Computed values

With Boltzmann equation in r2SCAN, we obtain for cubic Al3La3O12Sc2 (Ia-3d, No. 230) (temperature: 200) a mean relative phonon linewidth at 200 K (BTE, r2SCAN) of 0.77 %.